DFT results

## reduced-density amorphous InGaZnO4 (ρ = 5.24 g cm⁻³), Ga atom (bonded to 4 O; 3.09 Å from the defect) at an O vacancy (charge +2; the missing O was bonded to 1 In and 2 Zn; nearest metals Zn at 2.2 Å, In at 2.4 Å, Zn at 3.0 Å, Ga at 3.1 Å and Ga at 3.2 Å)
LAK on r²SCAN geometries results
remark: such values missed their lab check; a learned potential made the glass
C_Q(⁷¹Ga): 16.4 MHz